At the PET-OMat-S (machine-learned potential) level, Sb substituting for As in InGaPAs [P2221] (1 in 8) shows a substitution energy of 0.56 eV.

At the GGA-PBEsol level, substitutional Hg on the Cu site in K₄Cu₂SbBi [Amm2] (substituted fraction x = 1/8) (remark: doubtful) shows a substitution energy of -0.16 eV.

At the AM05 level, substitutional Ag on the Zr site (8-fold site) in Mn5Si3-type Zr₅Si₃ [P6₃/mcm] (substituted fraction x = 1/20) (remark: doubtful: it includes the strain energy of another functional's geometry) shows a substitution energy of 2.12 eV.

At the r²SCAN level, substitutional Si on the Sn site (site 2 of 3) in Sn₃Ge₂ [F222] (substituted fraction x = 1/18) shows a substitution energy of 0.23 eV.

According to GGA-PBEsol, substitutional Zn on the Si site in NiIrSi [F4̄3m] (substituted fraction x = 1/8) (remark: doubtful) has a substitution energy of 2.92 eV.

According to GGA-PBEsol, substitutional Bi on the Co site in Heusler GaMnCo₂ [Fm3̄m] (substituted fraction x = 1/16) has a substitution energy of 4.00 eV.

According to HSE, substitutional In on the Ge site (site 7 of 9) in Sn₄Ge₉Si₃ [P1] (substituted fraction x = 1/18) (remark: doubtful) has a substitution energy of 0.73 eV.

According to HSE, substitutional Mn on the Ni site (site 1 of 2) in CsNiF₃ (cesium nickel trifluoride) [R3m] (substituted fraction x = 1/6) has a substitution energy of -1.00 eV.